| Formula | System | Theory | Remark | Net Ir growth per cycle (100 °C) [atoms/nm²] |
|---|---|---|---|---|
| thermal ALD of Ir on Ir(211) from Ir(MeCp)(cod), then H2 | doses: 10 Pa for 2 s then 100 Pa for 10 s, with 5 s purges, cod: 1,5-cyclooctadiene | a mean-field microkinetic model on r2SCAN+rVV10//rev-vdW-DF2 (worse than guessing on published processes) | this model missed its lab check; every site acts as a step edge in the model; the precursor already loosens a ligand as it lands; the model has no sink for the precursor's carbon, so any that stays limits growth; no growth of Ir; that may be false, as this functional puts deposition too far uphill | 0.00 |